Calculated properties

formula & space group & functional & result \\
\hline
Rb2TiBrCl5 & I4mm & PBEsol & Voigt–Reuss–Hill shear modulus 6.91 GPa; E$_{VRH}$ 17.62 GPa; Γ-point frequency of the computational cell's topmost phonon branch 330.8 cm-1; excess enthalpy over a mechanical mixture of Fm$\bar{3}$m Rb$_{2}$TiBr$_{6}$ and Fm$\bar{3}$m Rb$_{2}$TiCl$_{6}$ 2.042 meV/atom; Hill-averaged Poisson ratio 0.275; longitudinal sound speed in the polycrystalline material 2.655 km s⁻¹ \\
NaCd$_{2}$GaSe$_{4}$ & I$\bar{4}$2m, No. 121 & PET-MAD-S 1.6 (machine-learned potential) & Voigt–Reuss–Hill shear modulus 12.22 GPa; E$_{VRH}$ 33.33 GPa; elastic stiffness c11 59.06 GPa; elastic stiffness c12 35.20 GPa; elastic stiffness c13 36.25 GPa; elastic stiffness c33 41.26 GPa \\
Au2GaSb & R3m & MACE-MPA-0 (machine-learned potential) & Voigt–Reuss–Hill shear modulus 7.55 GPa; E$_{VRH}$ 21.87 GPa; elastic stiffness c11 69.79 GPa; elastic stiffness c12 64.79 GPa; elastic stiffness c13 68.51 GPa; elastic stiffness c33 105.5 GPa \\
LiInSn2O6 & R3 & SevenNet-0+D3(BJ) (machine-learned potential) & Voigt–Reuss–Hill shear modulus 65.30 GPa; E$_{VRH}$ 169.4 GPa; elastic stiffness c11 239.4 GPa; elastic stiffness c12 108.8 GPa; elastic stiffness c13 92.27 GPa; elastic stiffness c33 195.1 GPa \\
ZnCdHgSe$_{2}$Te & Cm, No. 8 & Stillinger-Weber (force field) & Voigt–Reuss–Hill shear modulus 21.95 GPa; E$_{VRH}$ 57.83 GPa; Γ-point frequency of the computational cell's topmost phonon branch 301.1 cm-1; excess enthalpy over a mechanical mixture of P3m1 Cd$_{2}$HgSe$_{2}$Te and P3m1 Zn$_{2}$HgSe$_{2}$Te 5.270 meV/atom; Hill-averaged Poisson ratio 0.318; longitudinal sound speed in the polycrystalline material 3.518 km s⁻¹ \\
GaAl$_{3}$As$_{3}$Sb & R3m, No. 160 & PET-OMat-S (machine-learned potential) & Voigt–Reuss–Hill shear modulus 36.08 GPa; E$_{VRH}$ 90.00 GPa; elastic stiffness c11 113.5 GPa; elastic stiffness c12 35.41 GPa; elastic stiffness c13 28.97 GPa; elastic stiffness c33 120.5 GPa \\
InGa5As6 & P31m & GFN1-xTB (tight binding) & Voigt–Reuss–Hill shear modulus 27.48 GPa; E$_{VRH}$ 71.40 GPa; elastic stiffness c11 99.26 GPa; elastic stiffness c12 43.33 GPa; elastic stiffness c13 31.62 GPa; elastic stiffness c33 121.8 GPa \\
Pb$_{2}$Sn$_{2}$CdTe$_{5}$ & P3m1, No. 156 & SevenNet-l3i5 (machine-learned potential) & Voigt–Reuss–Hill shear modulus 12.01 GPa; E$_{VRH}$ 32.20 GPa; Hill-averaged Poisson ratio 0.340; longitudinal sound speed in the polycrystalline material 2.735 km s⁻¹; v$_{t}$ (polycrystal) 1.345 km s⁻¹; θ$_{D}$ from elastic constants 137.4 K \\
HgRh$_{2}$NiC & P4/mmm, No. 123 & MACE-MPA-0 (machine-learned potential) & Voigt–Reuss–Hill shear modulus 69.25 GPa; E$_{VRH}$ 186.8 GPa; elastic stiffness c11 327.7 GPa; elastic stiffness c12 153.4 GPa; elastic stiffness c13 152.7 GPa; elastic stiffness c33 284.9 GPa \\
Li$_{6}$OTe$_{2}$ & P$\bar{3}$m1, No. 164 & PET-OMat-S (machine-learned potential) & Voigt–Reuss–Hill shear modulus 15.09 GPa; E$_{VRH}$ 39.12 GPa; elastic stiffness c11 60.01 GPa; elastic stiffness c12 26.47 GPa; elastic stiffness c13 18.47 GPa; elastic stiffness c33 45.47 GPa \\
BaSrSn & F$\bar{4}$3m, No. 216 & LDA & Voigt–Reuss–Hill shear modulus 11.86 GPa; E$_{VRH}$ 30.96 GPa; elastic stiffness c11 48.02 GPa; elastic stiffness c12 15.64 GPa; elastic stiffness c44 9.61 GPa \\
Ti5Ru & P4/mmm & PET-MAD-S 1.6 (machine-learned potential) & Voigt–Reuss–Hill shear modulus 51.72 GPa; E$_{VRH}$ 133.3 GPa; elastic stiffness c11 211.0 GPa; elastic stiffness c12 41.34 GPa; elastic stiffness c13 79.22 GPa; elastic stiffness c33 131.8 GPa \\
AlGa$_{3}$PAs$_{2}$Sb & P1, No. 1 & GFN1-xTB (tight binding) & Voigt–Reuss–Hill shear modulus 28.93 GPa; E$_{VRH}$ 75.05 GPa; Γ-point frequency of the computational cell's topmost phonon branch 372.3 cm-1; excess enthalpy over a mechanical mixture of I$\bar{4}$ Ga$_{4}$PAs$_{2}$Sb and I$\bar{4}$ Al$_{4}$PAs$_{2}$Sb -26.58 meV/atom; Hill-averaged Poisson ratio 0.297; empirical Vickers hardness estimate 4.368 GPa \\
VTa$_{2}$NbC$_{4}$ & P4/mmm, No. 123 & SevenNet-l3i5 (machine-learned potential) & Voigt–Reuss–Hill shear modulus 157.0 GPa; E$_{VRH}$ 407.7 GPa; elastic stiffness c11 550.2 GPa; elastic stiffness c12 299.5 GPa; elastic stiffness c13 162.3 GPa; elastic stiffness c33 684.3 GPa \\
NbOIBr & P1, No. 1 & SevenNet-l3i5+D3(BJ) (machine-learned potential) & Voigt–Reuss–Hill shear modulus 14.41 GPa; E$_{VRH}$ 37.31 GPa; Γ-point frequency of the computational cell's topmost phonon branch 444.2 cm-1; excess enthalpy over a mechanical mixture of C2 NbOBr$_{2}$ and C2 NbOI$_{2}$ 7.090 meV/atom; Hill-averaged Poisson ratio 0.294 \\
Y$_{2}$Mn$_{3}$NiGe$_{4}$ & C222, No. 21 & PET-OMat-S (machine-learned potential) & Voigt–Reuss–Hill shear modulus 52.72 GPa; E$_{VRH}$ 134.3 GPa; Γ-point frequency of the computational cell's topmost phonon branch 286.3 cm-1; excess enthalpy over a mechanical mixture of I4/mmm YMn$_{2}$Ge$_{2}$ and I4/mmm YNi$_{2}$Ge$_{2}$ 22.90 meV/atom; Hill-averaged Poisson ratio 0.273; longitudinal sound speed in the polycrystalline material 4.966 km s⁻¹ \\